## Si0.5Ge0.5(100)-(2×1), with one F on each dimer atom, etch step H(g) → H (on the site's neighbour Ge), with the surface's Ge-Ge parted (the first reaction of H• near the Ge-Ge back bond of (*Ge)(*Si)(*SiF)GeF), near the site: one Ge that starts bonded to Si at 2.37, Ge at 2.43, Ge at 2.45 and Ge at 2.45 Å, 1.22 nm² cell
RPBE//r2SCAN+rVV10 results
remark: not checked against measurements; one random arrangement of the alloy
reaction energy (from the separated reactants to the product): -1.00 eV

## amorphous In-Zn mixed oxide with a molar In-to-Zn ratio of 2:1, O atom (bonded to 1 In and 3 Zn; 3.54 Å from the defect) at interstitial H (charge +1; as a hydroxyl; nearest metals In at 2.6 Å, Zn at 2.6 Å, In at 2.7 Å, In at 2.7 Å and In at 3.0 Å)
HSE06 on r2SCAN geometries results
remark: such values missed their lab check; a learned potential made the glass; includes a lasting rearrangement of the glass
quadrupole coupling C_Q of ¹⁷O: -1.40 MHz

## amorphous In-Zn oxide (In:Zn = 1:2), O atom (neighbours Zn at 1.88 Å (which has 4 O), In at 2.10 Å (5 O), In at 2.13 Å (5 O)), defect-free, quenched sample 4
LAK ΔSCF on r2SCAN geometries results
remark: not checked against measurements; a learned potential made the glass
core-level O 1s binding-energy shift (relative to its element's mean in the defect-free film): 0.09 eV

## decomposition of SiH4* to SiH3* + H* over silicon-terminated tetragonal MoSi2(112) with preadsorbed fluorine (16.9 atoms/nm²), lateral cell area: 1.24 nm²
harmonic transition-state theory on rev-vdW-DF2 results
remark: this method missed its lab check on clean surfaces' barriers; the surface itself rearranges; the layer rearranges into a higher form than its reference, and a lower one may exist; the layer has a lower arrangement that the search missed; may include a further rebuilding of the surface
log10 of the backward rate constant in s⁻¹ (300 °C, per site at unit coverages): 4.1

## Si2Cl6 adsorbed on Si(111), with one Cl on each top Si atom, coverage 0.87 per nm², intact
ωB97M-V//r2SCAN+rVV10 results
remark: not checked against measurements
adsorption energy (negative if bound): -0.41 eV

## hydroxylated monoclinic HfO2(-111) surface (2.3 terminal OH/nm², 2.3 bridging OH/nm²), surface O atom (bonded to 2 Hf, and to Ti of the adsorbate; 0.7 Å below the adsorbate-free surface's top heavy atom) beside the adsorbed product of the step O-H* + O-Ti(OiPr)3* → (O)2Ti(OiPr)2* + iPrOH (earlier: Ti(OiPr)4 binds at O-H and loses OiPr as iPrOH), surface concentration Γ = 0.76 nm⁻²
PBEsol ΔSCF on r2SCAN+rVV10 geometries results
remark: its lab check passed, but had no case like this; the product may have lower forms
core-level O 1s binding energy (from the vacuum level of the adsorbate-free surface, calibrated to one measured line): 535.18 eV
core-level O 1s binding-energy shift (relative to the substrate's own line): -0.17 eV

## bare Ir(111), ordered monolayer of the phosphonic acid C6H7O3P (R-PO(OH)2 → RPO3* + H2, R = phenyl), 5.24 molecules per nm², 2 per cell
rev-vdW-DF2 results
remark: this kind of calculation missed its lab check; such changes were mostly too negative
change in work function on coating: -2.20 eV

## GaN, substitutional P on the N site complexed with the Ga self-interstitial (P_N–Ga_i), charge +1, C1 symmetry, local vibrational mode: the highest of 4 found about its light atoms, in a phonon gap
PBEsol at r2SCAN's lattice results
remark: its lab check passed, but had no case like this
harmonic wavenumber: 470 cm-1

## α-cristobalite SiO2(101) with 4.9 single silanols per nm², reaction Zn-O-H* + SiH(NMe2)3 → Zn-O-SiH(NMe2)2* + HNMe2 (next cycle's ligand exchange; following O-H* + ZnMe2 → O-ZnMe* + CH4 and then O-ZnMe* + H2O → O-Zn(OH)* + CH4; the grafted Zn is bonded to one O and one OH of the surface), 1.63 nm² cell
HSE06-D3(BJ)//r2SCAN+rVV10 results
remark: the reference surface relaxed to a lower form
computed gap of the thin slab with its surface states (before the step): 6.75 eV
highest occupied level of the slab (before the step, relative to vacuum): -8.25 eV
lowest unoccupied level of the slab (before the step, relative to vacuum): -1.50 eV
computed gap of the thin slab with its surface states (at the transition state): 5.25 eV
computed gap of the thin slab with its surface states (after the step, with any gaseous product gone): 5.15 eV
highest occupied level of the slab (after the step, with any gaseous product gone, relative to vacuum): -6.15 eV

## otherwise H-covered Ge(001)-2×1, reaction B2H6(g) → BH3* + BH3(g) (dissociative adsorption; one BH3 stays on the B atom) at the two atoms of one dimer (bare Ge and bare B), 2.56 nm² cell
r2SCAN+rVV10 results
zero-point correction to the reaction energy (from the separated reactants to the separated products): -0.15 eV

## thermal ALD of ZrAl3 on Al-terminated D023-ZrAl3(110) from ZrI4, then Al(N(CH3)2)3, then H2, doses: 10 Pa for 2 s then 100 Pa for 10 s then 100 Pa for 10 s, with 5 s purges
a mean-field microkinetic model on r2SCAN+rVV10//rev-vdW-DF2 (worse than guessing on published processes) results
remark: this model missed its lab check; saturation is unsure, as dense layers rebuild the surface; growth, with solid ZrC favoured; the co-reactant alone keeps depositing its own metal; not yet steady
net Al growth per cycle (300 °C): 0.46 atoms/nm²
net Zr growth per cycle (300 °C): 0.22 atoms/nm²

## F-modified monoclinic ZrO2(001) carrying 7.5 bridging F per nm², after each of 1.9 O per nm² was replaced by 2 F, A = 1.07 nm² per surface cell
HSE06//r2SCAN+rVV10 results
remark: a rebuilt layer, which a real surface needn't reach
shift of the vacuum level from the unmodified surface (against the potential deep in the slab): 0.67 eV